{"formula": "Be4Se3S", "sg": "No. 215", "xc": "DFT-PBE", "crystallographic density D_x [g/cm3]": 3.807, "⟨d_NN⟩ [Å]": 2.179, "a-axis length [Å]": 5.105, "average distance between Se and its 4 nearest neighbours [Å]": 2.233, "average distance between S and its 4 nearest neighbours [Å]": 2.147}